First-principles data

According to r²SCAN+rVV10, polar orthorhombic (Pca21) ZrO2 with Ce on 6.25% of the cation sites (clamped to the polar phase's (001) plane at +1% biaxial strain, in its own lowest orientation, one quasi-random Zr30Ce2O64 cell) has a mean Bader charge of Ce of 2.41 e, a mean Bader charge of Zr of 2.69 e and a mean Bader charge of O of -1.34 e.
According to r²SCAN+rVV10, polar orthorhombic (Pca21) ZrO2 with Ce on 12.5% of the cation sites ((001) film at +2% biaxial strain, one quasi-random Zr28Ce4O64 cell) has a mean Bader charge of Ce of 2.41 e, a mean Bader charge of Zr of 2.69 e and a mean Bader charge of O of -1.33 e.